First-principles data

LDA gives the P_Ge defect (site 2 of 3) in CGeSi2 in P3m1, No. 156 (1 in 9) a density of states within about 0.4 eV of the Fermi level of 0.199 states/eV per atom. PBEsol gives the O_i^{0} defect in CNb3P2 in R32, No. 155 (24-atom cell) a density of states within about 0.4 eV of the Fermi level of 0.467 states/eV per atom. SevenNet-0 (machine-learned potential) gives Bi2Ni in C2/m, No. 12 (remark: without LO-TO splitting) a highest zone-center phonon frequency of 178 cm-1. PBE gives the Ga_Al defect (6-fold site) in δ-Al3Pd2 in P-3m1, No. 164 (1 in 18) a substitution energy of 0.46 eV. PBE+D3(BJ) gives the Va_Mo^{0} defect in MoS2Te2W in P3m1, No. 156 (24-atom cell, from the pure elements) a formation energy of 4.12 eV. r2SCAN gives the Ti_Hf defect in HfN3Zr2 in P-3m1, No. 164 (1 in 4) a density of states within about 0.4 eV of the Fermi level of 0.321 states/eV per atom. MS2 gives copper a theoretical band gap of 0.00 eV. Experimentally, it has a band gap of 0 eV (a metal, no gap). PBE predicts that a two-dimensional structure of carbon (remark: doubtful) has a work function of 4.24 eV. PBE predicts that the P_Te defect (site 1 of 2) in Cd6S3SeTe2 in P3m1, No. 156 (1 in 6) has a substitution energy of 1.14 eV. MACE-MPA-0 (machine-learned potential) gives Sb substituting for Ge in SiGe in R-3m (1 in 14) a substitution energy of 0.56 eV. PBEsol gives the (11-20) Al3As4In2Sb surface in R3m, No. 160 (4.2 Å film) a mean distance to the nearest neighbour of 2.473 Å, a distance between the film's outermost nuclei of 2.975 Å and a shortest distance between two atoms of 2.404 Å. PBE gives the Si_Ga defect in AlGaLi2O4 in C2/m, No. 12 (1 in 4) (remark: doubtful: it includes the strain energy of another functional's geometry) a substitution energy of 0.78 eV.